Task: estimate the LDA result for Si_Pd[0] in Ba2 P1 Pd6 Si1 in R3̄m (30-atom cell).
Answer: DOS near EF (about ±0.4 eV) 0.372 states/eV per atom

Q: What does r2SCAN+rVV10 give for Pb substituting for Mo in MoP in P3m1 (1 in 18)?
A: The DOS near EF (about ±0.4 eV) is 0.414 states/eV per atom.